DFT results

CsRbLiDyBr6 (Pmmm)
functional: DFT-PBEsol
net spin moment: 0.50 μ_B/atom